* rhombohedral RhAg₂Cl₆ (R3̄): r²SCAN+rVV10 calculated electronic band gap of a single layer 0.00 eV, calculated monolayer E_g (gapped spin channel) 2.13 eV
* rhombohedral TaNSe (R3̄m): HSE06 calculated electronic band gap of a single layer 0.69 eV